Calculated properties

PBEsol gives LaScO$_{3}$ in P3m1, no. 156 (remark: doubtful: the cell is unstable against strain in DFT) a C$_{11}$ of 202.2 GPa, a C$_{12}$ of 157.7 GPa, a C$_{13}$ of 83.68 GPa, a C$_{33}$ of 142.2 GPa and a C$_{44}$ of 66.85 GPa.
PBEsol predicts that InAl$_{2}$N$_{3}$ in Cc, no. 9 ((010)-plane biaxial strain: +1.5%) has a m$_{e}$* of 0.22 mₑ.